Computed values

1. the reaction Ti(NH2)CpCl* → TiCp(NH)Cl* + H* on N/Ti-terminated TiN(100): harmonic transition-state theory on rev-vdW-DF2 (remark: this method missed its lab check on barriers) log10(kf/s⁻¹) at 200 °C 3.2, log10(kf/s⁻¹) at 300 °C 4.8, log10(kf/s⁻¹) at 400 °C 6.0, log10 of the site-normalized backward rate constant in s⁻¹ at unit coverages, 300 °C 8.0
2. H2O(a) → OH(a) + H(a) on the Ru(10-11) facet: harmonic transition-state theory on RPBE//rev-vdW-DF2 log10(kf/s⁻¹) at 200 °C 4.7, log10(kf/s⁻¹) at 300 °C 5.9, log10(kf/s⁻¹) at 400 °C 6.8, log10 of the site-normalized backward rate constant in s⁻¹ at unit coverages, 300 °C 1.7, base-10 logarithm of the reactive sticking coefficient at 300 °C -7.2